Computed values

Within r2SCAN+rVV10, C₈H₂₂I₆N₂ (P-1, #2) is found to have an electrons per atom (filled shells, C 2p) of 3.1, a band centre from the valence band top (filled shells, C 2p) of -4.56 eV, an electrons per atom (filled shells, H 1s) of 0.7, a band centre from the valence band top (filled shells, H 1s) of -5.48 eV, an electrons per atom (filled shells, N 2p) of 3.8 and a band centre from the valence band top (filled shells, N 2p) of -8.49 eV.